DFT results

We ran r2SCAN+rVV10//rev-vdW-DF2 on atomic Si adsorbed on Si-terminated tetragonal WSi2(112) precovered with 4.8 Cl per nm² (slab cell with a surface area of 1.24 nm²) (remark: the same calculation in rev-vdW-DF2 missed its lab check on clean surfaces) and found that its E_form using SiH4 gas and H2 gas as references is -0.23 eV and its change in adsorption energy relative to the clean surface (positive = weaker binding) is -0.17 eV. We ran r2SCAN on O interstitial in amorphous In-Ga-O (In:Ga = 1:1) (where, in charge state 0, a peroxide bond joins an O lying 2.00 Å from Ga and 2.16 Å from In to an O lying 2.22, 2.34 and 2.53 Å from three In atoms, EF at the conduction band bottom, referenced to half the energy of O2) (remark: a learned potential made the glass; not checked against measurements, and a related check on crystals missed; a single hole may be bound too weakly; one site in one model; includes a lasting rearrangement of the glass) and found that its formation energy in charge state -1 is 0.16 eV. We ran rev-vdW-DF2 on Ir(C2H4)2Cp adsorbed on Ir(111) precovered with 1.9 (Cp) per nm² (slab cell with a surface area of 1.61 nm²) (remark: this method missed its lab check on clean surfaces; the layer has a lower arrangement that the search missed) and found that its formation energy (against Ir(C2H4)2Cp(g)) is -1.00 eV. We ran r2SCAN+rVV10//rev-vdW-DF2 on CH2C(CH2)NCH on (010)-oriented NiSi with a mixed Ni/Si terminating layer (crystal axes chosen so that b < a < c) (remark: the same calculation in rev-vdW-DF2 missed its lab check) and found that its formation energy E_f with respect to gaseous CH4, NH3 and H2 is 3.95 eV. We ran r2SCAN on H interstitial near the interface between HfO2 and In-terminated InAs(001) (0.8 Å into the amorphous HfO2 from interface 1, the upper cation-terminated (001) face of InAs against HfO2, bonded to 1 O at charge +1, bonded to 1 Hf + 1 In at charge -1, Fermi level at the VBM of InAs, against H2 molecules) (remark: one site in one model; not checked against measurements) and found that its defect formation energy in charge state +1 is -0.78 eV and its defect formation energy in charge state -1 is 1.29 eV. When Cp adsorbed on Al/Cu-terminated η2-CuAl(001) (axes b < c < a) is calculated with rev-vdW-DF2 (remark: this method missed its lab check), the E_form using CH4 gas and H2 gas as references is 4.78 eV. We ran optB88-vdW//rev-vdW-DF2 on CH3CH(CH3)N adsorbed on Al-terminated Ni2Al3(10-11) (remark: the same calculation in rev-vdW-DF2 missed its lab check) and found that its formation energy E_f with respect to gaseous CH4, NH3 and H2 is 0.47 eV. When HCOO adsorbed on Ru(0001) precovered with 1.3 dmbd per nm² (1.59 nm² cell, dmbd: 2,3-dimethylbutadiene) is calculated with RPBE//rev-vdW-DF2 (remark: the same calculation in rev-vdW-DF2 missed its lab check on clean surfaces), the formation energy E_f with respect to gaseous H2O, CH4 and H2 is 1.61 eV. We ran HISS on Hf on Si's site near the interface of orthorhombic Hf0.5Zr0.5O2(100) on amorphous SiO2 (1.2 Å into the amorphous SiO2 from interface 2, at a site bonded to 4 O, Fermi level at the VBM of orthorhombic Hf0.5Zr0.5O2, against hcp Hf and Si) (remark: one site in one model; its rebonding leaves an atom further out short of a bond; a hybrid's energy for a metal is a doubtful reference; not checked against measurements) and found that its defect formation energy in charge state +2 is -5.04 eV and its defect formation energy in charge state +1 is -3.04 eV. We ran r2SCAN+rVV10//rev-vdW-DF2 on HCOO adsorbed on Mo(110) with a precoverage of 10.7 CO nm⁻² (slab cell with a surface area of 1.12 nm²) (remark: the same calculation in rev-vdW-DF2 missed its lab check on clean surfaces) and found that its formation energy E_f with respect to gaseous H2O, CH4 and H2 is 0.92 eV and its change in adsorption energy relative to the clean surface (positive = weaker binding) is 1.02 eV. We ran RPBE//rev-vdW-DF2 on AlF2 adsorbed on Al-terminated D023-ZrAl3(110) (remark: the same calculation in rev-vdW-DF2 missed its lab check) and found that its formation energy w.r.t. Al(s) + HF(g) + H2(g) is -3.36 eV. We ran optB86b-vdW on r2SCAN geometries on the neutral rhodium vacancy in RhAl in #221 (element-rich limits at μi = μi(pure element) or where a vacancy formation energy reaches zero, other compounds neglected) (remark: not checked against measurements) and found that its energy of formation at Rh-rich chemical potentials is 1.73 eV and its energy of formation at Al-rich chemical potentials is 0.00 eV. When CH2N(CH)CH2CH2N adsorbed on the Co/Si-terminated CoSi2(110) surface is calculated with RPBE//rev-vdW-DF2 (remark: the same calculation in rev-vdW-DF2 missed its lab check), the formation energy E_f with respect to gaseous CH4, NH3 and H2 is 5.94 eV. When RuCl adsorbed on the Al/Ru-terminated RuAl(110) surface is calculated with RPBE//rev-vdW-DF2 (remark: the same calculation in rev-vdW-DF2 missed its lab check), the formation energy w.r.t. Ru(s) + HCl(g) + H2(g) is -0.04 eV. We ran HSE06 on Al-site Ga near the a-Al2O3/a-InGa3Zn2O8 interface (2.0 Å into the amorphous Al2O3 from interface 2, at a site bonded to 4 O, Fermi level at the VBM of amorphous InGa3Zn2O8, against α-Ga and fcc Al) (remark: one site in one model; a hybrid's energy for a metal is a doubtful reference; not checked against measurements) and found that its defect formation energy in charge state +1 is 1.96 eV and its defect formation energy in charge state 0 is 2.91 eV. When the CCCHCHCHCC/Rh(100) adsorption system is calculated with rev-vdW-DF2 (remark: this method missed its lab check), the E_form using CH4 gas and H2 gas as references is 6.74 eV.